First-principles data

hexagonal Ca3InN3 (P6_3/m) by the study of doping limits (r²SCAN, against HSE06's band edges) → n-type doping limit below the conduction-band bottom -0.77 eV, p-type doping limit above the valence-band top 0.91 eV